Simulation summary

## CsO₃Br (R3m, #160), selenium at the bromine position (Se_Br), 1 in every 9 substituted
AM05 results
total spin moment per cell: 1 Bohr magnetons
largest atomic spin magnetic moment: 0.186 Bohr magnetons

## SiO₂ (P6₃22, #182), iridium at the silicon position (Ir_Si), 1 in every 12 substituted
DFT (LDA) results
total spin moment per cell: 1 Bohr magnetons
largest atomic spin magnetic moment: 0.535 Bohr magnetons

## thortveitite-type In2Ge2O7 (C2/m), Ni substituting for In, 1 in 6
DFT-r2SCAN results
total spin moment per cell: 3 Bohr magnetons
largest atomic spin magnetic moment: 2.080 Bohr magnetons

## InGa₂Al₃P₆ (P3m1, #156), neutral phosphorus vacancy defect (Vac_P) (next to 3 Al and 1 Ga), 48 atoms/cell
PBEsol+D3(BJ) results
remark: doubtful: the moment doesn't fit the electron count, so bands are partly filled on this k-mesh
total spin moment per cell: 0.579 Bohr magnetons
largest atomic spin magnetic moment: 0.052 Bohr magnetons

## orthorhombic ZnSiN₂ (Pna2₁, #33), germanium at the nitrogen position (Ge_N) (site 2 of 2), 1 in every 16 substituted
DFT-PBEsol results
total spin moment per cell: 1 Bohr magnetons
largest atomic spin magnetic moment: 0.185 Bohr magnetons

## ferroelectric LiTaO₃, rhodium at the tantalum position (Rh_Ta), 1 in every 8 substituted
DFT-PBEsol results
total spin moment per cell: 1.999 Bohr magnetons
largest atomic spin magnetic moment: 0.977 Bohr magnetons

## PtBr₂I₂ (C2/m, #12), selenium at the bromine position (Se_Br), 1 in every 10 substituted
r2SCAN0 results
total spin moment per cell: 1 Bohr magnetons
largest atomic spin magnetic moment: 0.563 Bohr magnetons

## NaCl-type BaO, germanium at the oxygen position (Ge_O), 1 in every 27 substituted
PBEsol+D3(BJ) results
total spin moment per cell: 2 Bohr magnetons
largest atomic spin magnetic moment: 0.601 Bohr magnetons

## V2Ti2O7 (C2/m), Nb substituting for Ti, 1 in 6
LDA+U results
total spin moment per cell: 13 Bohr magnetons
largest atomic spin magnetic moment: 2.213 Bohr magnetons

## HgC₄N₂H₄Br₂ (C2/m, #12), neutral carbon vacancy defect (Vac_C), 26 atoms/cell
r2SCAN+D3(BJ) results
remark: doubtful: the cell's symmetry or starting geometry may have kept it from a lower structure
total spin moment per cell: 2 Bohr magnetons

## KMgSbCl₆ (P312, #149), germanium at the antimony position (Ge_Sb), doped with 25% germanium
HLE16 results
total spin moment per cell: 1.008 Bohr magnetons
largest atomic spin magnetic moment: 0.328 Bohr magnetons

## TlHSnF₆ (P1, #1), niobium at the tin position (Nb_Sn), 1 in every 4 substituted
WC results
total spin moment per cell: 0.995 Bohr magnetons
largest atomic spin magnetic moment: 0.796 Bohr magnetons

## monoclinic InVO₄ (C2/m, #12), mercury at the indium position (Hg_In) (site 1 of 2), 1 in every 4 substituted
PBEsol+U results
total spin moment per cell: 0.999 Bohr magnetons
largest atomic spin magnetic moment: 0.149 Bohr magnetons

## Mg₂CdZn₃S₆ (Cm, #8), neutral zinc vacancy defect (Vac_Zn) (site 1 of 3), 48 atoms/cell
r2SCAN+D4 results
remark: doubtful: the moment doesn't fit the electron count, so bands are partly filled on this k-mesh
total spin moment per cell: 1.747 Bohr magnetons
largest atomic spin magnetic moment: 0.264 Bohr magnetons

## RbGd₂CuS₄ (Cmcm, #63), bismuth at the sulfur position (Bi_S) (next to 2 Cu), 1 in every 16 substituted
DFT-PBEsol results
remark: doubtful
total spin moment per cell: 55.67 Bohr magnetons
largest atomic spin magnetic moment: 6.897 Bohr magnetons

## ordered Mg₀.₂₅Zn₀.₇₅O (P2₁/m, #11), nitrogen at the oxygen position (N_O) (next to 3 Mg and 3 Zn), 1 in every 16 substituted
vdW-DF-cx results
total spin moment per cell: 1 Bohr magnetons
largest atomic spin magnetic moment: 0.475 Bohr magnetons

## Cu₂Ti₃O₈ (C2/m, #12), neutral lithium interstitial (Liᵢ), 26 atoms/cell
WC results
remark: not the ground state
total spin moment per cell: 3 Bohr magnetons
largest atomic spin magnetic moment: 0.450 Bohr magnetons

## Mn₂InTaO₆ (R3, #146), neutral antisite tantalum on the indium sublattice (Ta_In), 40 atoms/cell
DFT-r2SCAN results
total spin moment per cell: 1.926 Bohr magnetons
largest atomic spin magnetic moment: 4.299 Bohr magnetons

## alpha-PbO2-type GeO₂ (Pbcn, #60), magnesium at the germanium position (Mg_Ge), 1 in every 8 substituted
DFT-r2SCAN results
total spin moment per cell: 2 Bohr magnetons
largest atomic spin magnetic moment: 0.419 Bohr magnetons

## rocksalt NaCl, neutral chlorine self-interstitial (Clᵢ), 32 atoms/cell
LAK results
total spin moment per cell: 1 Bohr magnetons
largest atomic spin magnetic moment: 0.388 Bohr magnetons

## MgCdZn2Te4 (Pm), As substituting for Te (next to 1 Cd, 2 Mg and 1 Zn), 6.25% As
WC results
remark: doubtful
total spin moment per cell: 0.484 Bohr magnetons
largest atomic spin magnetic moment: 0.139 Bohr magnetons

## LiV₃O₈ (P2₁/m, #11), neutral oxygen vacancy defect (Va_O) (site 7 of 8), 48 atoms/cell
r2SCAN+D3(BJ)-ATM results
total spin moment per cell: 2 Bohr magnetons
largest atomic spin magnetic moment: 0.865 Bohr magnetons

## MgCoCrS₄ (Imma, #74), phosphorus at the sulfur position (P_S) (next to 2 Co, 1 Cr and 1 Mg), 1 in every 16 substituted
TM results
total spin moment per cell: 11 Bohr magnetons
largest atomic spin magnetic moment: 2.868 Bohr magnetons

## monoclinic LaTaO₄, tin at the tantalum position (Sn_Ta), doped with 25% tin
r2SCAN+rVV10 results
total spin moment per cell: 1 Bohr magnetons
largest atomic spin magnetic moment: 0.191 Bohr magnetons